Computed values

With harmonic transition-state theory on rev-vdW-DF2, we obtain for the formation of Al(CH₃)₂* and H* from AlH(CH₃)₂* on the Al/Sc-terminated Al₃Sc(111) slab with Cl preadsorbed at an areal density of 8.6 nm⁻² (cell cross-section 1.16 nm^2) (remark: this method missed its lab check on clean surfaces' barriers; the saddle has no imaginary mode on a rigid slab; the layer rearranges into a higher form than its reference, and a lower one may exist; any barrier to entering the layer is left out) a log10 of the probability of reaction per impinging gas molecule at 300 °C, provided the layer does not block it of 0.0.

Calculations on Si on La's site in rhombohedral LaAlO3 (R-3c) with HSE06 (remark: r2SCAN misplaces the host's 4f levels; the host's gap may be too narrow; this method missed its lab check) yield a transition level ε(1+/1−) measured from the VBM of 3.60 eV and a transition level ε(1+/1−) measured down from the CBM of 1.88 eV.